First-principles data

cyclo[C(CH2)CHCHCHCH] on the Al-terminated (110) surface of D0₂₃ ZrAl3
functional: rev-vdW-DF2
zero-point energy change on adsorption (ΔZPE): 0 eV
net QTAIM charge on the adsorbate: -1.35 e
Δφ on adsorption at 1.47 nm² per adsorbate: -0.16 eV
highest adsorbate normal-mode frequency (harmonic approximation): 3131 cm^-1